Simulation summary

An O atom (bonded to 4 In and 1 Zn; 2.74 Å from the defect) at an O vacancy holding one H (charge -1; as H on metal; the missing O was bonded to 2 In and 1 Ga; nearest metals Ga at 1.5 Å, In at 1.8 Å, In at 2.3 Å, Zn at 3.1 Å and Zn at 3.2 Å) in InGaZnO<sub>4</sub> (amorphous, quench rate = 3 K/ps) was studied in DFT-r2SCAN (remark: not checked against measurements; a learned potential made the glass; it may ionize in a larger cell; metals trap two of the electrons, and in HSE06 such forms are almost never as stable as charge +1; without the cell's charged background, about 0.2 eV higher per unit of positive charge; with the core hole its sign may differ), where its initial-state O 1s core-level binding energy shift relative to the O average in the defect-free film equals -0.37 eV and its initial-state O 1s core-level shift (CLS) from the same atom's binding energy in the pristine structure equals -0.40 eV.